Simulation summary

compound, symmetry, functional, elastic constant C44 [GPa], Poisson's ratio (Hill average), longitudinal speed of sound in a polycrystal [km/s], transverse speed of sound in a polycrystal [km/s], elastic Debye temperature [K]
tetragonal Fe7Pb, "I4/mmm, No. 139", PET-OMat-S (machine-learned potential), 86.72, 0.303, 4.505, 2.394, 338.2